Within HSE06 on r2SCAN+rVV10 geometries, Mg and Nb co-doped wurtzite GaN (4.17% and 2.08% of cation sites, respectively) (stress-free, one quasi-random Ga45Mg2NbN48 cell) (remark: this method missed its lab check) is found to have a calculated band gap (counting any defect levels) of 3.21 eV.